First-principles data

In2O3 (P63/mmc), at 2 GPa
functional: BLYP
lowest optical phonon at the zone centre (negative if imaginary): 60.54 cm⁻¹

WMoSiGe3 (Amm2)
functional: SCAN
density of states within about 0.2 eV of the Fermi level: 0.113 states/eV per atom